Simulation summary

r2SCAN with HSE06 band edges predicts that Co<sub>Zr</sub> in wurtsalt ZnZrN<sub>2</sub> has a unpaired electrons (charge +2) of 3, a unpaired electrons (charge -2) of 3 and a unpaired electrons (charge -3) of 2.
r2SCAN with HSE06 band edges gives F<sub>O</sub> in Li<sub>3</sub>Zn<sub>2</sub>SbO<sub>6</sub> in C2/m (site multiplicity 4, Wyckoff letter i, coordinates 0.26, 0, 0.73) a unpaired electrons (charge +1) of 0.00, a unpaired electrons (charge 0) of 1 and a unpaired electrons (charge -1) of 0.00.
r2SCAN with HSE06 band edges predicts that Zn on Ge's site in chalcopyrite ZnGeAs2 in I-42d (remark: further charges may be stable) has a unpaired electrons (charge 0) of 0.00, a unpaired electrons (charge -1) of 1 and a unpaired electrons (charge -2) of 0.00.
r2SCAN with HSE06 band edges predicts that interstitial Li in α-quartz SiO2 in P3221 (remark: further charges may be stable) has a unpaired electrons (charge +1) of 0.00 and a unpaired electrons (charge 0) of 1.
r2SCAN with HSE06 band edges predicts that Ni on Mg's site in La2MgNiO6 in R-3 has a unpaired electrons (charge +1) of 3 and a unpaired electrons (charge 0) of 2.
r2SCAN with HSE06 band edges predicts that Ni<sub>Li</sub> in lithium triniobate (LiNb<sub>3</sub>O<sub>8</sub>) in Cmcm (remark: further charges may be stable) has a unpaired electrons (charge +3) of 2, a unpaired electrons (charge +1) of 2 and a unpaired electrons (charge 0) of 1.
r2SCAN+rVV10 with HSE06 band edges gives As vacancy in Ca3AsCl3 in Pm-3m (remark: further charges may be stable) a unpaired electrons (charge +2) of 1 and a unpaired electrons (charge +1) of 0.00.
r2SCAN with HSE06 band edges predicts that N<sub>Si</sub> in Ca<sub>2</sub>Mg<sub>2</sub>GeSi in P4mm has a unpaired electrons (charge +1) of 0.00 and a unpaired electrons (charge 0) of 1.